According to ωB97X-D3(BJ), gaseous CHClI2⁻ (doublet, in loosely held pieces, anion of: chlorodiiodomethane) has a Hirshfeld charge on C of -0.14 e, a Hirshfeld charge on H of 0.04 e, a Hirshfeld charge on Cl of -0.05 e, a least positive iodine partial atomic charge (Hirshfeld) of -0.84 e, a most positive Hirshfeld charge on a single I atom of -0.02 e and a Hirshfeld atomic spin population of carbon of 0.67.
According to ωB97X-D3(BJ), gaseous CFI⁺ (doublet, cation of: fluoroiodomethylene) has a Hirshfeld charge on C of 0.26 e, a Hirshfeld charge on F of 0.14 e, a Hirshfeld charge on I of 0.59 e, a Hirshfeld atomic spin population of carbon of 0.63, a Hirshfeld atomic spin population of fluorine of 0.12 and a Hirshfeld atomic spin population of iodine of 0.24.